* Zn4Hg5S3Te6 in P1: r²SCAN mixing energy relative to Hg₃STe₂ and Zn₃STe₂ in the P3m1 structure 11.45 meV per atom